We ran PBEsol on MgHgZnSe3 in Cm (remark: doubtful) and found that its static dielectric constant is 12.4.